{"compound": "amorphous InGaZnO4 (a-InGaZnO4)", "system": "Zn atom (bonded to 4 O; 3.88 Å from the defect) (the higher in coupling of 2 such) at an O vacancy holding one H (charge -1; as H on metal; the missing O was bonded to 1 In and 3 Ga; nearest metals Ga at 2.0 Å, Ga at 2.2 Å, Ga at 2.5 Å, In at 2.5 Å and In at 2.9 Å)", "method": "LAK on r2SCAN geometries", "remark": "such values missed their lab check; a learned potential made the glass; metals trap two of the electrons, and in HSE06 such forms are almost never as stable as charge +1", "zinc-67 quadrupolar coupling C_Q [MHz]": 49.8}